1. NdInO3 (Pnma): r²SCAN bulk modulus K 164 GPa
2. Ni4BeB4 (No. 115): r²SCAN bulk modulus K 238 GPa
3. KBr3 (No. 58): r2SCAN+rVV10 bulk modulus K 12 GPa
4. BaTi2O5 (No. 5): r²SCAN bulk modulus K 132 GPa
5. CaErMg2 (Fm-3m): r²SCAN bulk modulus K 37 GPa
6. GdCo2B2C (No. 139): r²SCAN bulk modulus K 185 GPa
7. PbO (No. 198): r2SCAN+rVV10 bulk modulus K 38 GPa; vs lab value: PbO (massicot, Pbcm): bulk modulus 23 GPa (compression)
8. K2Sr2PbO5 (No. 12): r²SCAN bulk modulus K 70 GPa
9. NaLiZnBr4 (No. 33): r2SCAN+rVV10 bulk modulus K 14 GPa
10. ErCo3Si2 (Imma): r²SCAN bulk modulus K 188 GPa
11. LaIrSi (No. 198): r²SCAN bulk modulus K 118 GPa
12. ordered Sr0.5Ca0.5HBr (No. 99): r²SCAN bulk modulus K 27 GPa
13. Li2BiCo3O8 (No. 166): r2SCAN+U bulk modulus K 136 GPa
14. K4Ti3O6F4 (No. 42): r2SCAN+rVV10 bulk modulus K 78 GPa
15. beta-BiAsO4: r²SCAN bulk modulus K 143 GPa
16. Cr3GeC (No. 63): GGA-PBEsol bulk modulus K 224 GPa
17. YNiSi3 (No. 65): r²SCAN bulk modulus K 128 GPa
18. CeNd2TiO7 (Cmc21): r²SCAN bulk modulus K 124 GPa
19. Li4(BH4)Cl3 (No. 9): r²SCAN bulk modulus K 22 GPa
20. LuScNi3B6 (No. 38): r²SCAN bulk modulus K 210 GPa
21. ordered Sr0.5Ca0.5TiO3 (No. 40), NM calculation: r2SCAN+rVV10 bulk modulus K 163 GPa
22. LiNi2Ga3 (No. 164): r²SCAN bulk modulus K 126 GPa
23. FrUNbO6 (P41): r²SCAN bulk modulus K 71 GPa
24. LiLuCo2B8 (No. 38): r²SCAN bulk modulus K 209 GPa